At the r2SCAN meta-GGA level, ordered Ge0.125Si0.875C in P-4m2 shows a volume of 10.5 Å³/atom.
At the HSE06 hybrid DFT level, Bi5Y3O4 in C2 shows a volume of 24.6 Å³/atom.
According to DFT (PBEsol), K2SnGeTe4 in Fmm2 has a volume of 42.2 Å³/atom.
According to r2SCAN+D3(BJ), CuLiNaPS4 in I-4 ((001) biaxial strain, ε = +1.6%) has a volume of 19.1 Å³/atom.